Simulation summary

crystal & symmetry & system & method & remark & result \\
\hline
copper nitride (CuN₂) & Cmcm & at a pressure of 20 GPa & DFT-LDA & - & density of states within about 0.2 eV of the Fermi level 0.441 states/eV per atom \\
YHg & Pm-3m & +1% biaxial strain in the (001) plane & r2SCAN meta-GGA & - & density of states within about 0.2 eV of the Fermi level 0.759 states/eV per atom; mean Fermi velocity 4.819 10⁵ m/s; energy relative to the unstrained cell 1.596 meV/atom; mean in-plane stress, positive in tension 0.936 GPa \\
platinum palladium nickel silicide (PtPdNi₂Si₄) & Pm & biaxial ε∥ = -1%, (010) plane & DFT-LDA & - & density of states within about 0.2 eV of the Fermi level 0.309 states/eV per atom; energy relative to the unstrained cell 1.695 meV/atom; mean in-plane stress, positive in tension -1.881 GPa \\
titanium palladium aluminum arsenide (TiPdAlAs) & Pmn2₁ & ε_[010] = -0.8%, uniaxial & DFT (PBE) & - & density of states within about 0.2 eV of the Fermi level 0.620 states/eV per atom; energy relative to the unstrained cell 0.395 meV/atom; uniaxial stress, positive in tension -0.851 GPa \\
rock-salt yttrium bismuthide & - & - & DFT-LDA & - & density of states within about 0.2 eV of the Fermi level 0.152 states/eV per atom; mean Fermi velocity 7.549 10⁵ m/s \\
platinum germanide (Pt₂Ge) & P6₃/mmc & at a pressure of 15 GPa & DFT (PBEsol) & - & density of states within about 0.2 eV of the Fermi level 0.623 states/eV per atom \\
intermetallic NiCu₃ & R3̄m & biaxial ε∥ = -2%, (0001) plane & DFT (PBEsol) & - & density of states within about 0.2 eV of the Fermi level 0.491 states/eV per atom; mean Fermi velocity 5.644 10⁵ m/s; energy relative to the unstrained cell 10.86 meV/atom; mean in-plane stress, positive in tension -8.165 GPa \\
CSi₇ & P3m1 & at a pressure of 6 GPa & GFN1-xTB (tight binding) & - & density of states within about 0.2 eV of the Fermi level 0.058 states/eV per atom \\
Pb₄C₃Ge & P4̄m2 & - & r2SCAN meta-GGA & doubtful & density of states within about 0.2 eV of the Fermi level 0.155 states/eV per atom \\
intermetallic WCoCuAl & P4mm & - & AM05 & - & density of states within about 0.2 eV of the Fermi level 0.559 states/eV per atom; mean Fermi velocity 3.623 10⁵ m/s \\
NbWMo₂S₅Se₃ & - & ultrathin sheet & GFN1-xTB (tight binding) & - & density of states within about 0.2 eV of the Fermi level 0.586 states/eV per atom \\
titanium hafnium carbide (TiHfC₂) & P4/mmm & - & DFT-LDA & - & density of states within about 0.2 eV of the Fermi level 0.147 states/eV per atom \\
tantalum hafnium selenide (TaHfSe₄) & P6̄m2 & in the unit cell of TaMoSe₄ & LDA (VWN) & - & density of states within about 0.2 eV of the Fermi level 0.539 states/eV per atom \\
intermetallic AuCuSnBi & P3m1 & - & PW91 & - & density of states within about 0.2 eV of the Fermi level 0.450 states/eV per atom; mean Fermi velocity 7.960 10⁵ m/s \\
InGa₂N₂As & P3m1 & - & DFT (PBEsol) & - & density of states within about 0.2 eV of the Fermi level 0.094 states/eV per atom \\
HfPbSe₂Te₂ & - & ultrathin sheet, in the unit cell of HfSnSe₂Te₂ & DFT (PBE) & - & density of states within about 0.2 eV of the Fermi level 0.392 states/eV per atom \\